optB88-vdW//r2SCAN+rVV10 predicts that the reaction O-[C2H6ClSi]* + MoO2Cl2 → O-MoOCl2(O[C2H6ClSi])* at a full inhibitor layer of dichlorodimethylsilane (bound by SiMe2Cl2 + H* → SiC2H6Cl* + HCl; 2.8 per nm²), less one molecule per cell, on amorphous SiO2 film surface with an areal OH density of 4.1/nm² (1.45 nm² cell) (remark: not checked against measurements; one patch of a glass that a learned potential made; the slab has a lower form) has an energy change of reaction from isolated reactants to adsorbed products of -0.54 eV. transition-state theory on rev-vdW-DF2//r2SCAN+rVV10 gives the reaction O-H* + MoO2Cl2 → O-MoO2Cl* + HCl at a full inhibitor layer of (dimethylamino)trimethylsilane (bound by SiMe3(NMe2) + H* → SiC3H9* + C2H7N; 2.5 per nm²) on amorphous HfO2 film surface with an areal OH density of 6.7/nm² (1.19 nm² cell, gas at 10 Pa) (remark: not checked against measurements; an unconfirmed saddle; one patch of a glass that a learned potential made; with estimated vibrations) an activation energy of the reaction from the adsorbed state, from the local Arrhenius slope at 400 °C of 0.82 eV, a log10[k(400 °C)/s⁻¹] for the adsorbed precursor state reacting of 7.0 and a log10 of the reactive sticking probability at 400 °C of -4.9. r2SCAN with half a core hole gives an O atom (neighbours Ga at 1.89 Å (which has 5 O), Ga at 2.04 Å (5 O), Zn at 2.10 Å (4 O), In at 2.23 Å (6 O)) in amorphous InGaZnO4 quenched at 3 K/ps (defect-free, quenched sample 3, 1 eV broadening, energy scale calibrated to ZnO's measured peak) (remark: such values missed their lab check; a learned potential made the glass) a leading-edge position of the O K-edge XAS at σ_abs = 0.25 Mb of 532.31 eV, a normalized first moment of the O K-edge XAS spectrum over 528–548 eV of 538.92 eV, an O K-edge NEXAFS peak position (1st of 3) of 534.6 eV, a photon energy of O K-edge absorption peak 2 of 3 of 537.5 eV and an O K-edge absorption peak energy (3rd of 3 peaks) of 540.2 eV. DFT-HSE06 predicts that an interstitial gold atom (Au_i) in diamond cubic Si (charge 0, spin 1/2, about Td symmetry, nucleus: Si with 4 Si at 2.34 to 2.35 Å, 4.83 Å from the atom with the most spin, mean of 4 alike) (remark: this charge is never the stable one; probably depends on the cell's size; the isotropic part lacks core polarization) has a ²⁹Si Fermi contact term of -69.9 MHz and an anisotropic ²⁹Si hyperfine constant b (A∥ = a + 2b) of -3.74 MHz. r2SCAN+rVV10//rev-vdW-DF2 predicts that c-[C(CH(CH3)2)CH2CH2CH(CH3)CHCH] adsorbed on Ru(10-11) (remark: the same calculation in rev-vdW-DF2 missed its lab check) has an E_f (vs. CH4(g), H2(g)) of 6.24 eV.